Calculated properties

r²SCAN+D3(BJ) gives trigonal ordered GaP0.5Sb0.5 (P3m1, No. 156) a density of states within about 0.2 eV of the Fermi level of 0.031 states/eV per atom.
PBE+D3(BJ) predicts that monoclinic ordered GaTe0.375Se0.375S0.25 (Pm, No. 6) has a lattice constant a of 6.643 Å, a lattice constant b of 3.865 Å, a lattice constant c of 16.14 Å, a density of 4.976 g/cm³, a mean distance to the nearest neighbour of 2.469 Å and a β of the conventional cell of 91.65 °.